Simulation summary

* Ti4Mn (I4/m): r²SCAN lowest optical phonon frequency at Γ (imaginary shown as negative) 70.13 cm^-1
* Ta4ZnGeC2 (P-6m2): PET-OMAD-S (machine-learned potential) lowest optical phonon frequency at Γ (imaginary shown as negative) 60.19 cm^-1
* CdHgZn2S4 (R3m): Stillinger-Weber (force field) lowest optical phonon frequency at Γ (imaginary shown as negative) 48.65 cm^-1
* Cs2BaCl4 (I4/mmm): PET-OMat-S (machine-learned potential) lowest optical phonon frequency at Γ (imaginary shown as negative) -40.45 cm^-1
* CaLiScIn (F-43m): HSE06 lowest optical phonon frequency at Γ (imaginary shown as negative) 129.8 cm^-1
* antiperovskite Mn4N (Pm-3m), at 3 GPa: HSE03 lowest optical phonon frequency at Γ (imaginary shown as negative) 204.5 cm^-1
* IrNi5 (Cmmm), biaxially strained by -2.25% in the (010) plane: PBEsol lowest optical phonon frequency at Γ (imaginary shown as negative) 152.2 cm^-1
* PtBiTe (Pmn21), +2.4% strain along [001], no Poisson relaxation: PET-OMAD-S (machine-learned potential) lowest optical phonon frequency at Γ (imaginary shown as negative) 46.26 cm^-1